Calculated properties

Ga2Zn2Ca2Sr in R-3m, (11-20) surface, thickness t = 9.0 Å by HSE12 -> calculated band gap 0.0 eV
ordered Rb0.5K0.5N3 in I422 by evGW0@r2SCAN -> calculated band gap 7.3 eV
Ta2NbP3 in R32, (10-10) surface, 6.6 Å film by HSE06 -> calculated band gap 0.0 eV
InGa2B2N5 in P1 by PBE0 -> calculated band gap 4.0 eV
Fe2Ir2O7 in Fd-3m by PBEsol+DMFT (remark: not the ground state) -> calculated band gap 0.0 eV
InAuLu in P-62m, (10-10) surface, thickness t = 20.0 Å by HSE06 -> calculated band gap 0.0 eV
TiTl2Cl2Br4 in C2/m, (001) surface, thickness t = 11.7 Å by HSE06 -> calculated band gap 2.8 eV
Sn4AuRb3 in Pmmn, (100) surface, thickness t = 7.1 Å by LDA -> calculated band gap 1.0 eV
Sn8PtPd5 in P2/m by r2SCAN -> calculated band gap 0.0 eV
MnO in P-62m by PBEsol -> calculated band gap 0.0 eV [measured: MnO (Fm-3m): band gap 3.7 eV]
Al in Fm-3m, (001) surface, thickness t = 12.0 Å by rSCAN -> calculated band gap 0.0 eV [measured: bulk Al (Fm-3m): band gap 0 eV (a metal, no gap)]
Zr2InAl in I4/mmm, (100) surface, 6.5 Å film by HSE06 -> calculated band gap 0.0 eV
ZrS, thin film exposing the (100) face, ca. 9 Å thick, outermost sulfur exchanged for selenium by HSE06 -> calculated band gap 0.0 eV
AuPtMg2Ba in I4mm by HSEsol -> calculated band gap 0.0 eV
MgOsO4 in Cmmm by HSE06 -> calculated band gap 1.7 eV
Al2Ni in Fm-3m by rSCAN -> calculated band gap 0.0 eV
Ta2Nb2Cr6CoNi in P2/m by HSE06 -> calculated band gap 0.0 eV
NaBC in P63/mmc by HSE06 -> calculated band gap 1.7 eV
CuS2C2O6F6 in P-1 by HISS -> calculated band gap 5.2 eV
FrAsH in C2/m by HSE06 -> calculated band gap 1.0 eV
MoAl, (100) film, about 8 Å thick, with Pt for the outermost Al by vdW-DF-cx -> calculated band gap 0.0 eV
Nb5Ta8 in P-1, (100) surface, thickness t = 10.5 Å by HSE06 -> calculated band gap 0.0 eV
KHO in P21/c, (010) surface, 5.9 Å film by HSE06 -> calculated band gap 4.2 eV
Mo2Ba4S7O in C2/m by PBEsol+DMFT -> calculated band gap 0.0 eV